DFT results

crystal; symmetry; theory; net spin moment [μB/atom]
Ba2BiCdO6; I4/m, #87; DFT-r2SCAN; 0.00